Crystal & Space group & Case & Method & Remark & Result \\
\hline
Cu$_{3}$Au$_{2}$Sn & C2/m & biaxially strained by -3% in the (010) plane & HSE06 & - & electronic DOS in a window of about ±0.2 eV centered on the Fermi energy 0.239 states/eV per atom \\
SrCuP & P$\bar{6}$m2 & - & r2SCAN & - & electronic DOS in a window of about ±0.2 eV centered on the Fermi energy 0.188 states/eV per atom; avg. Fermi velocity v$_{F}$ 3.253 10⁵ m/s; Hill shear modulus 49.69 GPa; Hill Young's modulus E$_{H}$ 121.2 GPa; elastic constant C$_{11}$ 162.9 GPa; elastic constant C$_{12}$ 41.48 GPa \\
ScRhNiIn & F-43m & - & WC & - & electronic DOS in a window of about ±0.2 eV centered on the Fermi energy 0.767 states/eV per atom; avg. Fermi velocity v$_{F}$ 4.074 10⁵ m/s \\
Ir$_{2}$PdSi$_{2}$ & P4/mbm & - & GAM & - & electronic DOS in a window of about ±0.2 eV centered on the Fermi energy 0.348 states/eV per atom \\
RuAuSn$_{4}$ & P4/mmm & - & HSE06 & - & electronic DOS in a window of about ±0.2 eV centered on the Fermi energy 0.271 states/eV per atom \\
kotulskite (PdTe) & P63/mmc & - & optB88-vdW & - & electronic DOS in a window of about ±0.2 eV centered on the Fermi energy 0.558 states/eV per atom; avg. Fermi velocity v$_{F}$ 5.395 10⁵ m/s \\
HfTeSe & C2/m & biaxially strained by +1.5% in the (100) plane & LDA & - & electronic DOS in a window of about ±0.2 eV centered on the Fermi energy 0.099 states/eV per atom \\
NbInSn & Cmcm & using the ZrInSn cell parameters & HSE12s & - & electronic DOS in a window of about ±0.2 eV centered on the Fermi energy 0.282 states/eV per atom \\
TiRh2Ge2 & I4/mmm & - & r²SCAN+rVV10 & - & electronic DOS in a window of about ±0.2 eV centered on the Fermi energy 0.547 states/eV per atom \\
MoW2N3 & R32 & - & PBEsol & - & electronic DOS in a window of about ±0.2 eV centered on the Fermi energy 0.489 states/eV per atom; Hill shear modulus 179.7 GPa; Hill Young's modulus E$_{H}$ 468.5 GPa; elastic constant C$_{11}$ 670.9 GPa; elastic constant C$_{12}$ 199.5 GPa; elastic constant C$_{13}$ 273.7 GPa \\
CoPdAgIn & Pmmm & +3% [001]/[010] shear strain & vdW-DF-C09 & doubtful: it relaxed to a cell whose proportions differ from the given one's by over 8% & electronic DOS in a window of about ±0.2 eV centered on the Fermi energy 0.943 states/eV per atom; avg. Fermi velocity v$_{F}$ 2.006 10⁵ m/s; spin polarization around the Fermi energy -71.76 %; highest spin moment of any atom 1.137 μ_B; energy relative to the unstrained structure 2.280 meV/atom; τ 1.584 GPa \\
NbIr & Cmmm & - & HSE06 & - & electronic DOS in a window of about ±0.2 eV centered on the Fermi energy 0.564 states/eV per atom; avg. Fermi velocity v$_{F}$ 4.797 10⁵ m/s \\